First-principles data

Calculations on the Ca-Pt-Zn compound Ca2PtZn [#38] (under uniaxial strain of +1.6% in the [010] direction) with LAK yield an electronic density of states near the Fermi level (within about 0.2 eV) of 0.515 states/eV per atom and a Fermi-surface average of vF of 5.255 10⁵ m/s. With GGA-PBE, we obtain for CoAuZn2 [P4/mmm] an electronic density of states near the Fermi level (within about 0.2 eV) of 0.432 states/eV per atom, a Fermi-surface average of vF of 4.561 10⁵ m/s, a DOS spin polarization near EF of 17.89 % and a largest local magnetic moment (spin contribution) of 0.247 μ_B. With DFT-LDA, we obtain for the tin titanium nitride SnTiN2 [#166] an electronic density of states near the Fermi level (within about 0.2 eV) of 0.165 states/eV per atom and a Fermi-surface average of vF of 2.726 10⁵ m/s. With GGA-PBE, we obtain for the titanium zirconium molybdenum carbide Ti2ZrMoC4 [#10] an electronic density of states near the Fermi level (within about 0.2 eV) of 0.388 states/eV per atom. Calculations on the bismuth vanadium selenide BiVSe4 [#187] with DFT-LDA yield an electronic density of states near the Fermi level (within about 0.2 eV) of 0.618 states/eV per atom, a DOS spin polarization near EF of -24.86 % and a largest local magnetic moment (spin contribution) of 0.869 μ_B. With GGA-PBE, we obtain for the Mo-Ru compound Mo2Ru [#225] (constrained to the Mo2Co lattice) an electronic density of states near the Fermi level (within about 0.2 eV) of 0.976 states/eV per atom and a Fermi-surface average of vF of 4.909 10⁵ m/s. Calculations on A15 Nb3Sn [Pm-3n] with TPSS yield an electronic density of states near the Fermi level (within about 0.2 eV) of 1.460 states/eV per atom. Calculations on 2H-NbS2 [#194] with r2SCAN+rVV10 yield an electronic density of states near the Fermi level (within about 0.2 eV) of 0.891 states/eV per atom. Calculations on Ge2Ni3PtSi2 [#6] (biaxial ε∥ = -0.75%, (001) plane) with GGA-PBEsol yield an electronic density of states near the Fermi level (within about 0.2 eV) of 0.319 states/eV per atom. Calculations on the gold aluminum hydride AuAlH4 [#65] with revPBE yield an electronic density of states near the Fermi level (within about 0.2 eV) of 0.018 states/eV per atom. With GGA-PBE, we obtain for the barium ruthenium tin oxide Ba2RuSnO6 [#123] (under uniaxial strain of +1% in the [100] direction) an electronic density of states near the Fermi level (within about 0.2 eV) of 0.315 states/eV per atom, a DOS spin polarization near EF of -59.01 %, a largest local magnetic moment (spin contribution) of 1.496 μ_B, an E_strained − E_unstrained of 0.900 meV per atom and a stress along the uniaxial loading direction (positive for tension) of 2.120 GPa. With GGA-PBE, we obtain for the niobium tantalum titanium silicide NbTaTi2Si4 [#25] an electronic density of states near the Fermi level (within about 0.2 eV) of 0.532 states/eV per atom. With DFT-LDA, we obtain for CGe2Si [#8] (remark: doubtful: the k-mesh, or the interpolation on it, may be too coarse) an electronic density of states near the Fermi level (within about 0.2 eV) of 0.327 states/eV per atom. With GGA-PBE, we obtain for the W-Ni-Cu-Al compound WNiCuAl [#99] (constrained to the TiNiCuAl lattice) an electronic density of states near the Fermi level (within about 0.2 eV) of 0.593 states/eV per atom, a Fermi-surface average of vF of 4.345 10⁵ m/s, an unscreened plasma energy averaged over polarisation directions of 5.250 eV, an ωp (basal plane) of 5.564 eV, a ħω_p,c of 4.560 eV and a ρ0λ averaged over transport directions of 9.456 10⁻¹⁶ Ω m². Calculations on Ca2Cl2CuO2 [#139] (+2.4% biaxial strain in (001), no Poisson relaxation) with GGA-PBEsol yield an electronic density of states near the Fermi level (within about 0.2 eV) of 0.143 states/eV per atom, an E_strained − E_unstrained of 12.69 meV per atom and an avg. in-plane stress (+ = tension) of 5.342 GPa. Calculations on the Nb-Ag compound NbAg [#51] with r²SCAN yield an electronic density of states near the Fermi level (within about 0.2 eV) of 0.599 states/eV per atom and a Fermi-surface average of vF of 5.082 10⁵ m/s. Calculations on BiVO3 [R3m] with GGA-PBEsol yield an electronic density of states near the Fermi level (within about 0.2 eV) of 0.617 states/eV per atom, a DOS spin polarization near EF of 92.92 % and a largest local magnetic moment (spin contribution) of 1.711 μ_B. Calculations on the La-Ga compound LaGa2 [#191] (constrained to the LaCu2 lattice) with GGA-PBE yield an electronic density of states near the Fermi level (within about 0.2 eV) of 0.592 states/eV per atom and a Fermi-surface average of vF of 4.624 10⁵ m/s. Calculations on AsBInSb [#25] with DFT-LDA yield an electronic density of states near the Fermi level (within about 0.2 eV) of 0.488 states/eV per atom and a Fermi-surface average of vF of 6.588 10⁵ m/s. Calculations on beta-Ti with GGA-PBE yield an electronic density of states near the Fermi level (within about 0.2 eV) of 2.320 states/eV per atom and a Fermi-surface average of vF of 2.957 10⁵ m/s. Calculations on ordered W0.5Mo0.5N [#44] (under uniaxial strain of +0.5% in the [010] direction) with GGA-PBEsol yield an electronic density of states near the Fermi level (within about 0.2 eV) of 0.426 states/eV per atom, an E_strained − E_unstrained of 0.534 meV per atom and a stress along the uniaxial loading direction (positive for tension) of 3.384 GPa. Calculations on AuBi3 [P4/mmm] (at 2 GPa) with GGA-PBE yield an electronic density of states near the Fermi level (within about 0.2 eV) of 0.457 states/eV per atom and a Fermi-surface average of vF of 11.08 10⁵ m/s. With LDA (VWN), we obtain for Ge2NbSi2Ti [#5] an electronic density of states near the Fermi level (within about 0.2 eV) of 0.279 states/eV per atom. Calculations on the copper bismuth antimonide Cu2BiSb [#187] with revPBE yield an electronic density of states near the Fermi level (within about 0.2 eV) of 0.423 states/eV per atom and a Fermi-surface average of vF of 7.754 10⁵ m/s. With GGA-PBEsol, we obtain for TaNbN2 [P-6m2] (+3% biaxial strain in the (11-20) plane) an electronic density of states near the Fermi level (within about 0.2 eV) of 0.189 states/eV per atom and a Fermi-surface average of vF of 3.968 10⁵ m/s. With r²SCAN, we obtain for ordered Zr0.5Ti0.5N [#166] an electronic density of states near the Fermi level (within about 0.2 eV) of 0.392 states/eV per atom and a Fermi-surface average of vF of 6.826 10⁵ m/s. With r²SCAN, we obtain for cubic Laves phase Ir2Zr an electronic density of states near the Fermi level (within about 0.2 eV) of 0.918 states/eV per atom. With GGA-PBEsol, we obtain for cubic Laves phase V2Zr an electronic density of states near the Fermi level (within about 0.2 eV) of 2.065 states/eV per atom. With GGA-PBEsol, we obtain for B27-BTi (biaxial ε∥ = -1.6%, (001) plane) an electronic density of states near the Fermi level (within about 0.2 eV) of 0.494 states/eV per atom, an E_strained − E_unstrained of 10.72 meV per atom and an avg. in-plane stress (+ = tension) of -9.411 GPa. Calculations on BaCCo2N [#69] (biaxial ε∥ = -1.5%, (001) plane) with GGA-PBEsol yield an electronic density of states near the Fermi level (within about 0.2 eV) of 0.540 states/eV per atom, an E_strained − E_unstrained of 11.07 meV per atom and an avg. in-plane stress (+ = tension) of -7.269 GPa. With vdW-DF, we obtain for PdCoSi [P-62m] an electronic density of states near the Fermi level (within about 0.2 eV) of 0.833 states/eV per atom. With GGA-PBEsol, we obtain for Sr2SbNbO6 [P4/mmm] an electronic density of states near the Fermi level (within about 0.2 eV) of 0.179 states/eV per atom.